Q: What does PBEsol+D3(BJ) give for tetragonal InBa2O3Br (P4/nmm)?
A: The calculated band-gap energy is 1.9 eV.

Q: What does GGA-PBEsol give for rhombohedral AlKSbH (R3m)?
A: The average electron effective mass is 0.36 m₀.